germanium [Fd-3m], under uniaxial tension along [221], all other stress components relaxed; r2SCAN meta-GGA; separation of the neighboring germanium atoms pulled apart most under tensile loading to 12.5% strain 2.663 angstrom; separation of the neighboring germanium atoms pulled apart most under tensile loading to 15% strain 2.706 angstrom; separation of the neighboring germanium atoms pulled apart most under tensile loading to 17.5% strain 2.755 angstrom; separation of the neighboring germanium atoms pulled apart most under tensile loading to 20% strain 2.795 angstrom; separation of the neighboring germanium atoms pulled apart most under tensile loading to 22.5% strain 2.853 angstrom; separation of the neighboring germanium atoms pulled apart most under tensile loading to 25% strain 2.907 angstrom